Computed values

Li5F3Cl2 (R-3m) (1.5 GPa) was studied in r²SCAN, where its hole mass (harmonic mean over directions) equals 0.857 m_e. Within GGA-PBE, InAlPAs (Pmm2) (-1% uniaxial strain along [100]) is found to have a hole mass (harmonic mean over directions) of 0.190 m_e. CsPbBrCl2 perovskite (P4/mmm) (-3% isotropic strain within the (100) plane) was studied in LDA, where its hole mass (harmonic mean over directions) equals 0.096 m_e, its energy relative to the unstrained cell equals 17.18 meV/atom and its mean in-plane stress, positive in tension equals -2.744 GPa. Within PBE+D3(BJ), Al4TeSe2S (P3m1) is found to have a hole mass (harmonic mean over directions) of 0.310 m_e, a shear modulus (Hill average) of 18.60 GPa, a Young's modulus (Hill average) of 46.24 GPa, an elastic constant C11 of 90.74 GPa and an elastic constant C12 of 24.20 GPa. Within r²SCAN, PbTi2SnO6 (P4mm) (+1.5% biaxial strain in (110), no Poisson relaxation) is found to have a hole mass (harmonic mean over directions) of 0.559 m_e, an energy relative to the unstrained cell of 2.711 meV/atom and a mean in-plane stress, positive in tension of 2.561 GPa. Within LDA, ordered MoSe1.5Te0.5 (P3m1) is found to have a hole mass (harmonic mean over directions) of 1.218 m_e. YGaAl2N4 (Pm) was studied in r²SCAN, where its hole mass (harmonic mean over directions) equals 2.307 m_e. Within PBE+D3(BJ), Pd3P2S8 (P-3m1) (-1.5% biaxial strain in the (0001) plane) is found to have a hole mass (harmonic mean over directions) of 1.141 m_e, an energy relative to the unstrained cell of 1.093 meV/atom and a mean in-plane stress, positive in tension of -0.479 GPa. Sc2InGaO6 (R3) was studied in MS2, where its hole mass (harmonic mean over directions) equals 2.043 m_e. Ti2N2O (Cmc21) (+1.5% isotropic strain within the (010) plane) was studied in AM05 (remark: doubtful), where its hole mass (harmonic mean over directions) equals 1.709 m_e. Pb2HfTiO6 (I4mm) (7.5 GPa) was studied in rev-vdW-DF2 (remark: doubtful), where its hole mass (harmonic mean over directions) equals 0.436 m_e. Within rSCAN, Sc2AlGaO6 (Cm) (+1.2% biaxial strain in the (010) plane) (remark: doubtful) is found to have a hole mass (harmonic mean over directions) of 2.525 m_e. Within LDA, Sn3MgO4 (R3m) is found to have a hole mass (harmonic mean over directions) of 0.487 m_e. ZrSnPtSe6 (R3) was studied in mBJ, where its hole mass (harmonic mean over directions) equals 0.469 m_e. Within r²SCAN+D3(BJ)-ATM+SOC, Li2ZrTeO6 (R3) (-1.6% isotropic strain within the (0001) plane) is found to have a hole mass (harmonic mean over directions) of 2.821 m_e, an energy relative to the unstrained cell of 4.102 meV/atom and a mean in-plane stress, positive in tension of -3.955 GPa. TaNbSb2O10 (Pm) (-1.2% isotropic strain within the (001) plane) was studied in GGA-PBEsol (remark: doubtful), where its hole mass (harmonic mean over directions) equals 2.120 m_e.